Simulation summary

crystal & symmetry & system & functional & remark & result \\
\hline
4H-SiC & - & nearest-neighbor Si_C–Ti_Si pair, 4H polytype, charge +3, spin 1/2, on the quasi-cubic site of C and the quasi-cubic site of Si, about Cs symmetry, nucleus: Ti with 2 Si at 2.25 to 2.29 Å and 4 C at 2.33 to 2.63 Å, part of the defect and with the most spin & HSE06 & transition-metal guests' couplings missed their lab check; the ground state is unsure; the orbital term is left out, and may be large & axial ⁴⁷Ti hyperfine coupling b (A∥ = a + 2b) 8.46 MHz \\
Pt monomer at an A step (square microfacet) on Au(111) & - & - & r2SCAN+rVV10 & - & distance to the nearest Au atom (at the step's foot) 2.63 Å; Bader charge (at the step's foot) -0.14 e; magnitude of its Hirshfeld spin moment (at the step's foot) 0.00 μB \\
gaseous InCl3 & - & name: indium trichloride & binary-encounter-Bethe (BEB) theory on Hartree-Fock orbitals with an ωB97M-V threshold & not checked against measurements & electron-impact ionization rate coefficient (Maxwellian electrons, kT = 2 eV) 1.7e-16 m³/s \\
a-Ga-Zn-O (cation ratio Ga:Zn = 1:1) & - & O atom (bonded to 2 Ga and 1 Zn; 2.78 Å from the defect) at an O vacancy holding one H (charge -1; as H on metal; the missing O was bonded to 1 Ga and 3 Zn; nearest metals Ga at 1.8 Å, Zn at 2.6 Å, Zn at 2.6 Å, Zn at 2.7 Å and Ga at 2.8 Å) & r2SCAN & such values missed their lab check; a learned potential made the glass; metals trap two of the electrons; includes a lasting rearrangement of the glass & quadrupole coupling C_Q of ¹⁷O 5.61 MHz; field-gradient asymmetry η 0.47 \\
indium diffusion along the Σ11 (113)[1-10] symmetric tilt grain boundary in face-centered cubic rhodium & - & - & r2SCAN & this method missed its lab check & energy of the substitutional In above the most stable state of In there 0.00 eV; energy of the pair of substitutional In and a vacancy on Rh sites above the most stable state of In there 0.98 eV \\
a-In–Ga–Zn–O with cation ratio In:Ga:Zn = 2:1:2 & - & O atom (bonded to 1 In, 1 Ga and 2 Zn at 1.89 to 2.36 Å), defect-free, quenched sample 5 & r2SCAN & such values missed their lab check; a learned potential made the glass & quadrupole coupling C_Q of ¹⁷O 2.88 MHz; field-gradient asymmetry η 0.71 \\
a-Ga-Zn-O (cation ratio Ga:Zn = 2:1) & - & Ga atom (bonded to 4 O; 3.56 Å from the defect) at an O vacancy holding one H (charge +1; as H on metal; the missing O was bonded to 2 Ga and 1 Zn; nearest metals Ga at 1.6 Å, Zn at 2.4 Å, Ga at 2.4 Å, Ga at 3.1 Å and Ga at 3.1 Å) & r2SCAN & such values missed their lab check; a learned potential made the glass & quadrupole coupling C_Q of ⁷¹Ga 25.7 MHz; field-gradient asymmetry η 0.76 \\
gaseous SiF2(OiPr) & - & name: difluoro(isopropoxo)silicon & binary-encounter-Bethe (BEB) theory on G0W0 levels//ωB97X-D3(BJ) & not checked against measurements & electron-impact ionization rate coefficient (Maxwellian electrons, kT = 2 eV) 1.7e-16 m³/s; electron-impact ionization rate coefficient (Maxwellian electrons, kT = 3 eV) 1.7e-15 m³/s; electron-impact ionization rate coefficient (Maxwellian electrons, kT = 5 eV) 1.3e-14 m³/s; electron-impact ionization rate coefficient (Maxwellian electrons, kT = 10 eV) 8.2e-14 m³/s \\
clean MgO(100) & - & C atom (in C5H7O2; bonded to O and 2 C; one of 2 alike) of reacted acetylacetone (enol) (split into C5H7O2 (on Mg) and H (on O)), coverage 0.71 per nm² & HSE06 ΔSCF on r2SCAN+rVV10 geometries & not checked against measurements; other products may be lower; less sure, as electrons probably drifted into a level that the hole pulls down & core-level C 1s binding-energy shift (relative to C bonded to O and 2 C in gaseous Hacac, C-O 1.25 Å, C-C 1.43 to 1.50 Å) -1.73 eV \\
defect complex of an oxygen vacancy and an added fluorine atom near the a-La2O3/a-HfO2 heterointerface & - & 0.5 Å into the amorphous HfO2 from interface 1 & r2SCAN & one site in one model; a lower structure may be missing; not checked against measurements & binding energy (positive if bound) relative to interstitial F 5.8 Å into the amorphous HfO2 (Fermi level at the VBM of amorphous La2O3) 1.99 eV; binding energy (positive if bound) relative to interstitial F 5.8 Å into the amorphous HfO2 (Fermi level at mid-gap of amorphous La2O3) 1.99 eV \\
Si0.5Ge0.5(100)-(2×1), with one F on each dimer atom & - & etch step (*Ge)GeF3 → *GeF + GeF2(g) (GeF2 leaving; once the site has reacted with 2 F2), 1.22 nm² cell & transition-state theory on RPBE//r2SCAN+rVV10 & r2SCAN+rVV10 missed its lab check on barriers; one random arrangement of the alloy; other bonds change too & log10 of the rate constant of crossing the barrier in s⁻¹ (25 °C) 0.2; log10 of the rate constant of crossing the barrier in s⁻¹ (250 °C) 5.9; log10 of the rate constant of crossing the barrier in s⁻¹ (600 °C) 9.0 \\
HfZrO4 & Pc & W_Hf, polar orthorhombic phase, Hf and Zr in alternate (001) planes, charge 0, spin 1, about C1 symmetry, nucleus: O with 1 W at 2.08 Å, 2 Zr at 2.14 to 2.26 Å and 1 Hf at 2.26 Å, 2.08 Å from the atom with the most spin & PBEsol on HSE06 geometries & - & isotropic ¹⁷O hyperfine coupling a 1.27 MHz; axial ¹⁷O hyperfine coupling b (A∥ = a + 2b) 2.47 MHz; quadrupole coupling eQVzz/h of ¹⁷O -2.60 MHz; net spin on the atom (in its Voronoi cell) 0.066 electrons \\
a-In–Ga–Zn–O with cation ratio In:Ga:Zn = 1:3:6 & - & 11 non-hydroxyl O atoms (those within 4 Å of the defect) at interstitial H (charge -1; as a hydroxyl; nearest metals Zn at 2.3 Å, Zn at 2.5 Å, Ga at 2.6 Å, Ga at 2.6 Å and Zn at 2.7 Å) & r2SCAN & not checked against measurements; a learned potential made the glass; it may ionize in a larger cell; metals trap two of the electrons, and in HSE06 such forms are almost never as stable as charge +1; without the cell's charged background, about 0.2 eV higher per unit of positive charge & mean initial-state O 1s binding-energy shift (relative to the same atoms without the defect) -0.11 eV \\
baddeleyite-type HfO2 & - & nearest-neighbor N_O–Cu_i pair, charge -1, spin 1/2, on the O site with 4 Hf at a mean 2.20 Å, about C1 symmetry, nucleus: Hf with 7 O at 2.09 to 2.24 Å and 1 Cu at 2.72 Å, 2.72 Å from the atom with the most spin & PBEsol on HSE06 geometries & this charge is never the stable one & net spin on the atom (in its Voronoi cell) 0.092 electrons \\
zinc-blende BN & - & nearest-neighbor S_N–V_N pair, charge +1, spin 1/2, about Cs symmetry, nucleus: B with 3 N at 1.50 to 1.55 Å, with the most spin, mean of 2 alike & r2SCAN on HSE06 geometries & a lower, rearranged state exists & quadrupole coupling eQVzz/h of ¹¹B 1.66 MHz; net spin on the atom (in its Voronoi cell) 0.254 electrons \\
Mn substitution for Si at the (113) TB of C54 TiSi2 & - & most stable site, one solute atom per 0.72 nm², with a the shortest axis and c the longest & r2SCAN & - & shortest Mn-Si distance from the solute 2.27 Å; shortest Mn-Ti distance from the solute 2.46 Å; Bader charge of the Mn solute -0.52 e; Hirshfeld magnetic moment of the Mn solute 0.00 μB; Voronoi volume of the Mn solute 11.5 Å³ \\
In dangling bond (backed by two P and one O) with Si in place of the In near the interface of HfO2 on In-terminated InP(001) & - & 1.0 Å into the InP from interface 2, the lower cation-terminated (001) face of InP against HfO2 & r2SCAN & one site in one model; shallow levels aren't counted & stable charge across the gap of InP 2 e \\
amorphous SiO2 surface model (OH coverage = 4.1 nm⁻²) & - & band of the Si-O stretch of O bonded to Hf and Si (mixed with the antisymmetric Hf-O stretch of O bonded to Hf and Si; Si-O stretch of OH bonded to Si; the lower in wavenumber of 2 such; one mode per cell) at the reacting site after the step O-H* + O-HfI3* → (O)2HfI2* + HI (earlier: HfI4 binds at O-H and loses I as HI), 1.5 nm² cell & r2SCAN+rVV10 & such values missed their lab check in r2SCAN+rVV10; one small patch, and a learned potential made the glass; the product may have lower forms & harmonic wavenumber 983 cm-1 \\
fluorinated (111) surface of cubic bixbyite Y2O3, 3.1 F atoms/nm² & - & reaction Y* + 3 F* + CO(g) → Y vacancy + YF3(CO)(g) at a top Y atom (originally bonded to 3 O and 3 F), 1.94 nm² cell & r2SCAN+rVV10 & not checked against measurements & overall reaction energy per atom removed 8.20 eV \\
gaseous Cr(acac) & - & name: (acetylacetonato)chromium & binary-encounter-Bethe (BEB) theory on G0W0 levels//ωB97X-D3(BJ) & not checked against measurements & total electron-impact ionization cross section at 50 eV 19.9 Å²; total electron-impact ionization cross section at 70 eV 21.3 Å²; total electron-impact ionization cross section at 100 eV 21.1 Å²; total electron-impact ionization cross section at 200 eV 17.4 Å²; total electron-impact ionization cross section at 500 eV 10.6 Å²; total electron-impact ionization cross section at 1000 eV 6.55 Å² \\
cubic CaF2 & - & nearest-neighbor V_Ca–F_i pair, charge -1, C3v symmetry, atom: the defect's F, with 1 F as neighbours & r2SCAN & the structure may be metastable in r2SCAN & single-atom (Einstein) wavenumber (stiffest axis, with all other atoms held) 673 cm-1; single-atom (Einstein) wavenumber (middle axis, with all other atoms held) 177 cm-1; single-atom (Einstein) wavenumber (softest axis, with all other atoms held) 163 cm-1 \\
Mo2C & Pbcn & Bi diffusion via vacancies, on Mo's site, paired with a vacancy of Mo, axes a < c < b & r2SCAN & not checked against measurements; the host rearranges differently round the pair and the lone vacancy & solute-vacancy binding energy (positive if they attract) 2.84 eV \\
a-In-Ga-O (cation ratio In:Ga = 1:1) & - & O atom (bonded to 1 In and 2 Ga; 2.91 Å from the defect) at an O vacancy holding one H (charge +1; as H on metal; the missing O was bonded to 2 In and 2 Ga; nearest metals Ga at 1.6 Å, In at 2.2 Å, In at 2.3 Å, Ga at 2.6 Å and Ga at 3.6 Å) & r2SCAN & such values missed their lab check; a learned potential made the glass & quadrupole coupling C_Q of ¹⁷O 6.03 MHz; field-gradient asymmetry η 0.20 \\
a-In-Zn-O (cation ratio In:Zn = 1:1) & - & O atom (neighbours Zn at 2.04 Å (which has 5 O), In at 2.11 Å (6 O), In at 2.18 Å (3 O), In at 2.23 Å (6 O); 3.4 Å from the defect) at an O vacancy (charge 0; the missing O was bonded to 2 In and 2 Zn; nearest metals In at 1.4 Å, Zn at 1.7 Å, In at 2.6 Å, Zn at 2.7 Å and Zn at 3.0 Å) & LAK ΔSCF on r2SCAN geometries & not checked against measurements; a learned potential made the glass; it may ionize in a larger cell & core-level O 1s binding-energy shift (relative to its element's mean in the defect-free film) -0.03 eV \\